DFT results

ordered WSe₁.₅S₀.₅, 2D sheet
functional: DFT-PBE
remark: doubtful
conduction band minimum below the vacuum level: 3.5 eV